Formula; Symmetry; System; Method; Remark; VBM depth below vacuum [eV]
orthorhombic thallium bromide; -; 2D slab, 4 layers thick; rev-vdW-DF2; -; 5.37
Zn3SSeTe; Imm2, #44; (1 0 0) face, film 8.1 angstroms in thickness; DFT (LDA); -; 5.55
Cu2ZrS3; P21/m, #11; 2D slab, 2 layers thick; r2SCAN+D3(BJ); doubtful: the cells may differ in a second way, such as a distortion that only some of them made, so their differences needn't come from the stated change; 5.27
BaSrZn2SiSn; P3m1, #156; (11-20) face, film 8.9 angstroms in thickness; optPBE-vdW; -; 3.53
CaMgP2Se6; R3, #146; 2D slab, 2 layers thick; DFT (LDA); -; 6.37
HfSnGe2O8; Imm2, #44; (0 1 0) face, film 9.9 angstroms in thickness; r2SCAN+D3(BJ); -; 7.35
NaHgPS4; I-4, #82; (1 0 0) face, film 12.7 angstroms in thickness; DFT-HSE06; doubtful: the cells may differ in a second way, such as a distortion that only some of them made, so their differences needn't come from the stated change; 6.31
Rb3OI; P63/mmc, #194; (11-20) face, film 15.4 angstroms in thickness; DFT-HSE06; -; 2.52
SrHOCl; P63mc, #186; (11-20) face, film 10.3 angstroms in thickness; r2SCAN+D4; -; 6.19
magnesium cyanamide (MgCN2); P63/mmc, #194; (11-20) face, film 8.1 angstroms in thickness; HSEsol; -; 5.96
ScSb3Se4Te2; Pm; sheet, 1 layer; MVS; doubtful; 4.92
Hf3TiS3Se5; Pm, #6; 2D slab, thickness 1 layer; HISS; -; 6.50